DFT (r2SCAN) gives substitutional P on an Si site at the coincidence interface between tetragonal MoSi2(110) and TiN(001) (substituting for Si 1.4 Å from the interface plane, one solute atom per 1.06 nm², matched at 6:12 surface cells, rotated by 1.7°, TiN strained by 2.7% and -3.8%) (remark: not checked against measurements; an idealized interface, with no sites tried inside the TiN) a ΔE_seg from a substitutional site in bulk MoSi2 (negative = attractive) of -0.66 eV.